1. Si18C17As in R3m: DFT (r2SCAN) lattice parameter a 9.370 Å, lattice constant c 15.31 Å
2. ZrSeTe in P-6m2, substitutional As impurity at the Te site, 12.5% As doping: PBE+D3(BJ) lattice parameter a 3.786 Å, lattice constant c 13.02 Å, average distance from the impurity site to the 3 nearest atoms 2.624 Å, ΔV/V (per-atom volumes) 0.997 %
3. PtS2, sheet: DFT (PBE) lattice parameter a 3.575 Å, average distance from each atom to its closest neighbor 2.402 Å, height difference Δz between the highest and lowest atoms 2.457 Å, avg. distance from Pt to its 6 NNs 2.402 Å
4. MoSiC2 in R3m: DFT (PBE) lattice parameter a 3.115 Å, lattice constant c 16.76 Å
5. NaZnP in P4/nmm, Cu substituting for Zn, under +3% of biaxial strain in the (001) plane, 1 in 8: DFT (PBE) lattice parameter a 4.190 Å, lattice constant c 6.777 Å, average distance from the impurity site to the 4 nearest atoms 2.515 Å, ΔV/V (per-atom volumes) -0.212 %
6. Si5C in C2/m: DFT (PBE) lattice parameter a 18.79 Å, cell parameter along the b axis 3.594 Å, lattice constant c 6.399 Å
7. A15 Mo3Al in Pm-3n, Ge substituting for Al, 1 in 8: DFT (PBE) lattice parameter a 4.965 Å, average distance from the impurity site to the 12 nearest atoms 2.776 Å, ΔV/V (per-atom volumes) -0.047 %
8. Mo5B2Si in Fmmm, substitutional C impurity at the B site, 1 out of 8: DFT (PBEsol) lattice parameter a 8.507 Å, cell parameter along the b axis 8.480 Å, lattice constant c 10.95 Å, average distance from the impurity site to the 9 nearest atoms 2.313 Å, ΔV/V (per-atom volumes) -0.350 %
9. HfO2 in P42/nmc, Y substituting for Hf, 1 in 8: DFT (PBEsol) lattice parameter a 3.594 Å, lattice constant c 5.132 Å, average distance from the impurity site to the 4 nearest atoms 2.276 Å, ΔV/V (per-atom volumes) 2.368 %
10. RhCoAl2 in P4/mmm: DFT (PBE) lattice parameter a 4.146 Å, lattice constant c 2.946 Å
11. Li2RhPtGa4 in R-3m, +2% biaxial epitaxial strain on (0001), i.e. {111} referred to the cubic parent cell: DFT (PBE) lattice parameter a 4.428 Å, lattice constant c 21.04 Å
12. GeSiN2O in Cm: DFT (PBE) lattice parameter a 5.673 Å, cell parameter along the b axis 9.165 Å, lattice constant c 5.033 Å